With r²SCAN, we obtain for SrFe₆Sb in C2/m, No. 12 a crystallographic density D_x of 6.41 g/cc, an energy above the convex hull of competing phases of 77 meV/atom, an E_coh per atom of 4.26 eV atom⁻¹ and an electronic DOS g(E_F) of 0.64 per eV per atom.
With GGA-PBEsol, we obtain for Sc₆Ga₂O in Fm3̄m, No. 225 a heat of formation of -1.0 eV atom⁻¹.